DFT results

According to HSE06 ΔSCF on r²SCAN+rVV10 geometries, a surface C atom (bonded to 3 H, and to C of the adsorbate; 1.2 Å below the adsorbate-free surface's top heavy atom) beside reacted tBuCOOH (turned into C6H13O2 (with CH3 from the slab, on Si)) on α-cristobalite SiO₂ (101) with a trimethylsiloxy grafting density of 2.4 nm⁻² and a surface OH density of 2.4 nm⁻² (areal coverage of 0.61 per square nanometer) (remark: its lab check passed, but had no case like this; one of several forms of this termination; other products may be lower) has a core-level C 1s binding energy (from the vacuum level of the adsorbate-free surface, calibrated to one measured line) of 289.54 eV.
At the RPBE//rev-vdW-DF2 level, the loss of one H atom from adsorbed CCOH to the Cu(111) surface, leaving CCO* and H* shows an activation barrier from the adsorbed reactant of 0.67 eV.
At the RPBE + Boltzmann transport with electron-phonon scattering level, hexagonal LiPt in P-6m2 (remark: the same calculation in r2SCAN missed its lab check) shows a phonon-limited resistivity at 295 K (along a) of 3.58 μΩ cm, a phonon-limited resistivity at 295 K (along c) of 11.4 μΩ cm, a phonon-limited resistivity at 295 K (from the conductivity's mean over directions) of 4.64 μΩ cm and an electron mean free path at 295 K, as ρλ over the phonon-limited resistivity of 23.0 nm.
According to r²SCAN+rVV10, a metal–ferroelectric–metal stack (P4mm KNbO₃ (001) film, RhAl (001) electrodes with Rh termination, short-circuited) (monodomain ferroelectric of 17 cation planes with NbO₂ terminations, CsCl-type RhAl epitaxially strained to it, atomically sharp interfaces, planes counted from the interface with negative bound polarization charge) (remark: not checked against measurements; the electrode is strained by up to 5.6%) has a density of states at the Fermi level in cation plane 1 of 0.27 per eV per cation, a density of states at the Fermi level in cation plane 2 of 0.0039 per eV per cation, a density of states at the Fermi level in cation plane 3 of 0.032 per eV per cation, a density of states at the Fermi level in cation plane 4 of 0.00056 per eV per cation, a density of states at the Fermi level in cation plane 5 of 0.019 per eV per cation and a density of states at the Fermi level in cation plane 6 of 0.00051 per eV per cation.
At the LAK on r²SCAN geometries level, SiGe (space group F-43m) doped with 8.7×10²⁰ cm⁻³ Bi occupying 3.7% of the Ge sublattice (non-SOC calculation, ordered alloy host at its undoped r2SCAN lattice constants, periodic neutral impurity array) (remark: not checked against measurements) shows a band velocity relative to the undoped band's (corrected for the array's band folding, at the Fermi surface) of 0.99, a spectral weight kept by the unfolded band (at the Fermi surface) of 92 %, a share of the band on Bi (at the Fermi surface) of 6.5 % and a share of the band on the replaced atom before doping (at the Fermi surface) of 2.0 %.
According to CCSD(T)//ωB97X-D3(BJ), the gas-phase dissociative ionization e⁻ + n-Si4H10 → SiH3SiHSiH2SiH3 + H⁺ + 2 e⁻ (parent molecule: tetrasilane) (remark: not checked against measurements) has a thermochemical threshold energy at 0 K of 17.25 eV.
At the r²SCAN-D4//ωB97X-D3(BJ) level, Cl atom elimination from AsCl₂(NCO) upon gas-phase electron capture to leave the AsCl(NCO)⁻ anion (remark: not checked against measurements) shows a thermochemical threshold energy at 0 K of 1.50 eV.
According to rev-vdW-DF2, the loss of one H atom from adsorbed Ru(CH₂CHCHCH₂)(CO)₃ to the Ru(0001) surface, leaving Ru(CH₂CHCHCH)(CO)₃* and H* (remark: this method puts whole depositions too far uphill) has a reaction energy (each species adsorbed separately) of -0.32 eV.
At the harmonic transition-state theory on RPBE//rev-vdW-DF2 level, the step in which adsorbed CH₃NCH₂ and adsorbed O react to give adsorbed CH₃NCH and adsorbed OH on Mo(111) shows a log10 of the forward rate constant in s⁻¹ (200 °C, per site at unit coverages) of 5.1, a log10 of the forward rate constant in s⁻¹ (300 °C, per site at unit coverages) of 6.5, a log10 of the forward rate constant in s⁻¹ (400 °C, per site at unit coverages) of 7.5 and a log10 of the backward rate constant in s⁻¹ (300 °C, per site at unit coverages) of 9.0.
According to r²SCAN on r²SCAN+rVV10 geometries, an unsupported (-111) nanosheet comprising 6 cationic layers of m-ZrO₂ (P21/c) (bare, doped with 2 N for O and 1 O vacancy per 44 Å² cell, dopants in the second cation layer) (remark: not checked against measurements) has a solution energy (taking up NH3 and giving off H2O) of 3.049 eV per N and a change on doping in the vacuum-level step (face near the dopants minus far face) of 0.29 eV.
At the LAK on r²SCAN geometries level, R3m-structured InGaZnO₄ with 7.7×10²⁰ F atoms per cubic centimeter in place of 1.56% of its O atoms (crystal with Ga and Zn in separate layers, periodic array of neutral dopants, site beside 1 Ga and 3 Zn, at the undoped r2SCAN lattice, site symmetry 3m, no spin-orbit coupling) (remark: not checked against measurements; another form is close in energy, and other methods may prefer it) shows a Fermi level above the conduction band edge (undoped host with as many electrons in rigid bands) of 0.971 eV and a density of states at the Fermi level (undoped host with as many electrons in rigid bands) of 1.5e+21 per eV per cm³.
At the CCSD(T)//ωB97X-D3(BJ) level, OAc → CO₂ + CH₃ (gas phase) (parent molecule: the neutral radical of the acetato ligand) (remark: not checked against measurements) shows a bond dissociation energy at 0 K of -0.68 eV.